According to ωB97M-V/SMD//B3LYP-D4, the third transition state in the aqueous cleavage of the B-O bond of B(OH)2-OSi(OH)3 (a cluster model of borosilicate glass) by OH⁻ (6 further explicit waters, etchant at 1 mol/L, associative path; at this point: B-O breaks) has a WBI of the B–O bond to the leaving group of 0.26, an IAO partial charge of the central B of 0.91 e and an IAO charge on the leaving O of -0.99 e. At the ωB97M-V/SMD//B3LYP-D4 level, the second intermediate in the aqueous cleavage of the B-O bond of B(OH)F-OSi(OH)3 (a cluster model of borosilicate glass) by F⁻ with NH4⁺ (3 further explicit waters, etchant at 1 mol/L, its parts already together, associative path; at this point: adduct) shows a WBI of the B–O bond to the leaving group of 0.61, an IAO partial charge of the central B of 1.03 e and an IAO charge on the leaving O of -0.79 e.